Mg2O4Sn [C2/m], uniaxially strained by +1.5% along [100], zero transverse strain by MVS → hole effective mass (harmonic mean over directions) 2.188 m₀
NaIn2Br3 [Immm] by DFT (r2SCAN) → hole effective mass (harmonic mean over directions) 0.584 m₀
Cu2I4Mg [I-42m] by DFT-PBEsol → hole effective mass (harmonic mean over directions) 0.685 m₀, G_Hill 9.95 GPa, polycrystalline Young's modulus (Hill) 25.83 GPa, elastic stiffness c11 31.55 GPa, elastic stiffness c12 20.06 GPa
C6H10Cl4N4Pt [P-1], 1 GPa by optB88-vdW (remark: doubtful) → hole effective mass (harmonic mean over directions) 4.537 m₀
C14H8S2 [P21/c] by HSE12 (remark: doubtful) → hole effective mass (harmonic mean over directions) 4.833 m₀
NiAs-type MgTe, +1.5% equibiaxial strain in (0001) by DFT-PBEsol → hole effective mass (harmonic mean over directions) 0.270 m₀, total energy per atom referenced to zero strain 3.564 meV/atom, mean in-plane stress (negative in compression) 1.461 GPa
GeSi6Sn [I-4], +2.4% biaxial strain parallel to (100), zero out-of-plane strain by DFT (r2SCAN) → hole effective mass (harmonic mean over directions) 0.168 m₀, total energy per atom referenced to zero strain 14.85 meV/atom, mean in-plane stress (negative in compression) 4.324 GPa
AuCuF2Pb2S2 [P-4m2] by LAK → hole effective mass (harmonic mean over directions) 0.979 m₀
Ca2NbO6Sc [P4/mmm] by DFT-PBEsol (remark: doubtful) → hole effective mass (harmonic mean over directions) 0.713 m₀
MgMo2O8Zn [P2] by DFT-PBEsol (remark: doubtful) → hole effective mass (harmonic mean over directions) 2.283 m₀
Cd2Mg3Te6Zn [P-4m2] by GLLB-SC → hole effective mass (harmonic mean over directions) 0.355 m₀
AgNaO2 [Pmmm] by PBEsol+D3(BJ) → hole effective mass (harmonic mean over directions) 1.892 m₀
C8H2Cl4O4 [C2/m], 4.5 GPa by r2SCAN+D3(BJ) → hole effective mass (harmonic mean over directions) 2.377 m₀
C4H10N2S4 [P21/c] by DFT (LDA) → hole effective mass (harmonic mean over directions) 1.307 m₀
Cl5LiSn2 [P1], +3% biaxial strain parallel to (001), zero out-of-plane strain by r2SCAN-L → hole effective mass (harmonic mean over directions) 1.308 m₀
BN2Sc [P3m1] by DFT (r2SCAN) → hole effective mass (harmonic mean over directions) 1.220 m₀